DFT results

According to mBJ, MgCdGe2As4 [I-4] has a theoretical E_g of 1.12 eV.
According to GFN1-xTB (tight binding), B2PN [P-4m2] has a C13 of 135.2 GPa, a C33 of 456.6 GPa, a C44 of 220.4 GPa, a Hill-averaged Poisson ratio of 0.181, a H_V (empirical estimate) of 28.81 GPa and a longitudinal wave velocity of the polycrystalline aggregate of 12.53 km/s.
According to DFT (r2SCAN), RbNa2SbO4 [I-42m] (+1% biaxial strain in the (001) plane) has a strain energy per atom of 0.947 meV atom⁻¹ and an average of the two in-plane principal stresses (tension taken as positive) of 0.890 GPa.
At the hybrid DFT (HSE06) level, Cu2ZrS3 [C2/m] shows a V/N of 19.2 Å3/atom.
According to RPA@r2SCAN, NaKH2 [R3m] has an E_form of -0.22 eV/atom.
According to DFT (LDA), BaCa2Sb2 [P-3m1] has a frequency of the lowest Γ-point optical mode (negative values denote imaginary frequencies) of 73.30 cm-1.
According to rVV10, Zr3S5Te [P3m1] (at p = 6 GPa) has a frequency of the lowest Γ-point optical mode (negative values denote imaginary frequencies) of 37.41 cm-1.
According to revTPSS, MgLa [P4/nmm] has a theoretical E_g of 0.00 eV. When MgLa (Pm-3m) is measured, the band gap is 0 eV (a metal, no gap).
According to hybrid DFT (HSE06), YLuNi2Sb2 [P-4m2] has a theoretical E_g of 0.41 eV.
According to MS-PBEl, Y3Ir2Au [P4/mmm] has a theoretical E_g of 0.00 eV.
At the hybrid DFT (HSE06) level, CuGeSiP3 [Cm] (remark: doubtful) shows a theoretical minimum vertical band gap of 0.420 eV.
According to hybrid DFT (HSE06), Pt5In [P-62m] has a theoretical E_g of 0.00 eV.
At the Stillinger-Weber (force field) level, ZnHgSeTe [P3m1] shows a C44 of 15.26 GPa, a Hill-averaged Poisson ratio of 0.348, a longitudinal wave velocity of the polycrystalline aggregate of 3.251 km/s, a polycrystalline transverse sound velocity of 1.570 km/s and a θ_D from the mean sound velocity of 173.3 K.
At the optB88-vdW level, Mn2Ga2S5 [P-3m1] (remark: not the ground state; doubtful) shows a mean density of states in a window of roughly ±0.2 eV centred on E_F of 0.263 states/eV per atom.
According to MACE-MPA-0 (machine-learned potential), AgSeO3 [P21/m] has a frequency of the lowest Γ-point optical mode (negative values denote imaginary frequencies) of -171.8 cm-1.
At the PET-OMAD-S (machine-learned potential) level, Sc3In2GaN6 [P-3m1] shows an E_form of -0.98 eV/atom.
At the PBE0-1/3+SOC level, In2GaPSb2 [P3m1] shows a theoretical minimum vertical band gap of 0.923 eV.
According to hybrid DFT (HSE06), tetragonal barium peroxide (uniaxial strain ε = -0.75% along [001]) has a theoretical E_g of 3.72 eV.
According to MACE-MPA-0 (machine-learned potential), TaTi3C4 [Pm-3m] has an E_form of -0.86 eV/atom.
According to hybrid DFT (HSE06), SrErAu2Ga2 [P-3m1] has a magnetization M of 0.51 μB per atom.
According to hybrid DFT (HSE06), MgHgZn2Se4 [I-42m] has a C33 of 76.57 GPa, a C44 of 29.87 GPa, a Hill-averaged Poisson ratio of 0.326, a longitudinal wave velocity of the polycrystalline aggregate of 3.921 km/s, a polycrystalline transverse sound velocity of 1.993 km/s and a θ_D from the mean sound velocity of 226.2 K.
At the DFT (r2SCAN) level, HgBe4S5 [I-4m2] (uniaxial strain ε = -3% along [110]) shows a frequency of the lowest Γ-point optical mode (negative values denote imaginary frequencies) of 21.31 cm-1, an average high-frequency dielectric constant of 5.705 and an isotropically averaged refractive index n(λ → ∞) of 2.388.
At the DFT (PBEsol) level, NbSiC [P4/nmm] (remark: without LO-TO splitting) shows a maximum zone-center phonon frequency (no LO-TO splitting) of 736 cm-1.
According to PET-OMat-S (machine-learned potential), La5Si [Cmmm] has an E_form of -0.15 eV/atom.
At the DFT (PBEsol) level, Mn4Pt3Ni [P4/mmm] shows a magnetization M of 2.15 μB per atom.
According to DFT (r2SCAN), SrMgAu2Zn2 [P-3m1] has a mean density of states in a window of roughly ±0.2 eV centred on E_F of 0.382 states/eV per atom.
At the DFT (PBEsol) level, SiCN2 [Pmn2_1] (under biaxial strain of +3% in the (001) plane) (remark: without LO-TO splitting) shows a maximum zone-center phonon frequency (no LO-TO splitting) of 1127 cm-1.
At the DFT (r2SCAN) level, PbSi5C2 [Amm2] shows a ρ_calc of 4.663 g/cm^3, an average distance from each atom to its closest neighbor of 2.090 Å, a cell length a of 3.178 Å, a lattice parameter b of 7.884 Å, a cell parameter along the c axis of 10.56 Å and an average of the 4 shortest interatomic distances from the Pb site of 2.579 Å.
According to HISS, AgIn4AlTe8 [P-42m] has a theoretical minimum vertical band gap of 1.477 eV.
At the DFT (r2SCAN) level, InGa5NPSb4 [Pmm2] shows a mean density of states in a window of roughly ±0.4 eV centred on E_F of 0.054 states/eV per atom.
At the DFT (PBEsol) level, YCuOTe [P4/nmm] shows an E_form of -1.89 eV/atom.
At the rev-vdW-DF2 level, Mg3ZnGe4As8 [P1] shows an effective mass of electrons of 0.05 m_e.